formula & symmetry & case & theory & remark & optical absorption edge taken at α = 1 μm⁻¹ [eV] \\
\hline
Mg3VS4 & P-3m1 & gap: HSE06, wavelength: 589, thickness: 500 & r2SCAN+rVV10 with independent particles and HSE06's gap, where absorption reaches 1 per μm & by direct transitions alone, 0.14 eV above the indirect gap & 2.80 \\
hexagonal Cd(OH)Cl & P6_3mc & gap: G0W0, wavelength: 589, thickness: 500 & r2SCAN+rVV10 with independent particles and G0W0's gap, where absorption reaches 1 per μm & 0.46 eV above the gap & 5.39 \\
Li5Zn2N3 & R-3m & gap: HSE06, wavelength: 589, thickness: 500 & r2SCAN with independent particles and HSE06's gap, where absorption reaches 1 per μm & by direct transitions alone, 0.34 eV above the indirect gap & 1.98 \\
KCu3WS4 & P21 & gap: HSE06, wavelength: 589, thickness: 500 & r2SCAN with independent particles and HSE06's gap, where absorption reaches 1 per μm & 0.96 eV above the gap & 1.87 \\
rhombohedral Ba2CaB2N4 & R-3m & gap: HSE06, wavelength: 589, thickness: 500 & r2SCAN with independent particles and HSE06's gap, where absorption reaches 1 per μm & 0.40 eV above the gap & 3.70 \\
Ga32As8P23N & P-42m & gap: HSE06, wavelength: 589, thickness: 500 & r2SCAN with independent particles and HSE06's gap, where absorption reaches 1 per μm & - & 1.82 \\
TlGa9(OH)10F20 & P-1 & gap: G0W0, wavelength: 589, thickness: 500 & r2SCAN with independent particles and G0W0's gap, where absorption reaches 1 per μm & by direct transitions alone, 0.13 eV above the indirect gap & 6.77 \\
orthorhombic NaHoGe2Te4 & Pbam & gap: HSE06, wavelength: 589, thickness: 500 & r2SCAN+rVV10 with independent particles and HSE06's gap, where absorption reaches 1 per μm & - & 1.21 \\
Li3Ba4CuP4 & P63/mmc & gap: HSE06, wavelength: 589, thickness: 500 & r2SCAN+rVV10 with independent particles and HSE06's gap, where absorption reaches 1 per μm & 0.52 eV above the gap & 1.66 \\
tetragonal Rb2Mg2SbAs & P4mm & gap: HSE06, wavelength: 589, thickness: 500 & r2SCAN with independent particles and HSE06's gap, where absorption reaches 1 per μm & by direct transitions alone, 0.13 eV above the indirect gap & 1.74 \\
tetragonal RbMgSb & P4/nmm & gap: HSE06, wavelength: 589, thickness: 500 & r2SCAN with independent particles and HSE06's gap, where absorption reaches 1 per μm & by direct transitions alone, 0.33 eV above the indirect gap & 1.96 \\
beta-YF3 & - & gap: HSE06, wavelength: 589, thickness: 500 & r2SCAN with independent particles and HSE06's gap, where absorption reaches 1 per μm & - & 10.39 \\